DFT-LDA predicts that cubic Li₃Cd (Fm-3m) has a density of states within about 0.2 eV of the Fermi energy of 0.438 states/eV per atom, a mean carrier speed at the Fermi energy of 7.791 10⁵ m/s, a polycrystalline shear modulus in the Voigt-Reuss-Hill approximation of 10.49 GPa, a Hill-averaged Young's modulus of 28.00 GPa, a C11 of 31.95 GPa and a C12 of 26.40 GPa.